cubic ZrPt3, (111) facet, 9.2 Å slab; HSE12; work function: 5.20 eV
Y6MnSn2 (space group P-62m), (10-10) facet, 7.0 Å slab; MACE-MPA-0 (machine-learned potential); surface energy: 0.92 J/m2
Ba8Pd3Cu (space group R-3m), neutral Ba vacancy (next to 3 Pd), simulation box of 24 atoms; r²SCAN+D3(BJ)-ATM+SOC; density of states within about 0.4 eV of the Fermi level: 0.710 states/eV per atom
G-phase Ti6Co7Al16, neutral Co vacancy (site 1 of 2), 29-atom supercell, elemental reference states; LDA (remark: doubtful: it includes the strain energy of another functional's geometry); defect formation energy: 1.34 eV
V3Ru2Fe2, slab cut parallel to the (0001) plane, ≈12-Å-thick layer with the outermost Fe substituted by Ni, indices in the ordered crystal's lattice basis; GGA-PBEsol; net moment: 0.09 μB/atom
Au2AgZn (space group P4/mmm), neutral antisite Ag on the Au sublattice, 32-atom supercell, elemental reference states; HSE06 (remark: doubtful: it includes the strain energy of another functional's geometry); defect formation energy: 0.18 eV
CeTeCl, slab cut parallel to the (001) plane, ca. 8 Å thick, outermost tellurium exchanged for selenium; GGA-PBEsol; density of states within about 0.2 eV of the Fermi level: 2.618 states/eV per atom; spin polarisation near the Fermi level: 99.99 %; largest spin moment on one atom: 1.003 μB
Rb2Cs2Au8As3P (space group C222); GGA-PBEsol; onset of strong absorption (10 per μm): 1.143 eV; reflectance at 589 nm: 43.86 %; extinction coefficient at 589 nm: 2.347; refractive index at 193 nm: 1.488; extinction coefficient at 193 nm: 1.182
D019 WIr3, (10-10) facet, 4.8 Å slab; HSE06 (remark: doubtful: it includes the strain energy of another functional's geometry); surface energy: 3.30 J/m2
LaAgOSe (space group P4/nmm); HSE06; volume: 20.1 Å³/atom
Ni4InAuZn2 (space group Cmmm); PET-OMat-S (machine-learned potential) (remark: doubtful: the cell and its end members may not have kept one structure); energy of mixing from Ni2AuZn and Ni2InZn in the I4/mmm structure: -7.448 meV/atom
Mn2FeB2 (space group P4/mbm), S incorporated on the B sublattice, x_S = 12.5%; r²SCAN; density of states within about 0.4 eV of the Fermi level: 0.448 states/eV per atom; spin polarisation near the Fermi level: 21.01 %; net spin moment of the cell: 29.17 μB; largest spin moment on one atom: 2.779 μB
IrAl3 (space group Cmcm), (001) surface, 12.7 Å film; MS-B86bl; work function: 4.24 eV
TaVO5 (space group Pmc2_1), neutral O vacancy (site 2 of 5), simulation box of 28 atoms; TM; net spin moment of the cell: 2 μB; largest spin moment on one atom: 0.429 μB
LiN3 (space group R-3m); GGA-PBEsol; volume: 10.9 Å³/atom
Zr2CrZn (space group P4/mmm), (110) facet, 9.2 Å slab; r²SCAN+SOC; work function: 4.11 eV
tetragonal WO3 (space group P4/nmm); DD-RSH-CAM; calculated widest gap near the Fermi level: 2.081 eV; calculated gap between filled and empty levels: 2.081 eV; vs expt.: WO3 (phase not stated): band gap 2.7 eV (indirect, approximate)
In3Bi3Se8 (space group R-3m); GGA-PBEsol; energy of formation: -0.37 eV/atom
RhIn5 (space group Pmma), Pb incorporated on the In sublattice (site 2 of 4), sublattice concentration 1/20; vdW-DF-cx (remark: doubtful: it includes the strain energy of another functional's geometry); substitution energy: 0.15 eV
MgIn2HfO6 (space group R3), neutral H in an interstitial position, simulation box of 40 atoms; GGA-PBEsol; calculated widest gap near the Fermi level: 2.391 eV; calculated gap between filled and empty levels: 0.000 eV
ZrPd7As2 (space group I4/mmm), (100) facet, 6.1 Å slab; r²SCAN+D3(BJ)-ATM; surface energy: 1.58 J/m2
Ti2Cr2C3 (space group R-3m), (10-11) surface, 12.7 Å film; GGA-PBEsol; mean distance to the nearest neighbour: 1.958 Å; distance between the film's outermost nuclei: 11.24 Å; shortest distance between two atoms: 1.817 Å
Mg2Hg2ZnCd3S8 (space group Pm); GGA-PBEsol (remark: doubtful: it relaxed to a cell whose proportions differ from the given one's by over 8%); energy of formation: -0.74 eV/atom
Ag3SiTe4 (space group Pmn21); r²SCAN; lattice constant a: 8.597 Å; lattice constant b: 7.662 Å; lattice constant c: 7.377 Å; density: 5.892 g/cm³; mean distance to the nearest neighbour: 2.617 Å; mean distance from Si to its 4 nearest neighbours: 2.536 Å